Simulation summary

Within PBE0-D3(BJ)//ωB97X-D3(BJ), the gas-phase protolysis Nb((CH3)3CN)(N(CH3)2)3 + (CH3)3CNH2 → Nb((CH3)3CNH)((CH3)3CN)(N(CH3)2)2 + HN(CH3)2 (remark: the same calculation in ωB97M-V missed its lab check on transition metals' reaction enthalpies) is found to have a ΔH$_r$(T = 298 K) of -0.2 kJ/mol.
the gas-phase reaction of RuF5 with HN(CH3)2 to form Ru(N(CH3)2)F4 by proton transfer and HF elimination was studied in ωB97M-V//ωB97X-D3(BJ) (remark: this method missed its lab check on transition metals' reaction enthalpies), where its ΔH$_r$(T = 298 K) equals -154.0 kJ/mol, its reaction free energy ΔG at 100 °C and 1 bar equals -141.8 kJ/mol, its reaction free energy ΔG at 200 °C and 1 bar equals -138.0 kJ/mol, its reaction free energy ΔG at 300 °C and 1 bar equals -134.4 kJ/mol and its reaction free energy ΔG at 400 °C and 1 bar equals -130.9 kJ/mol.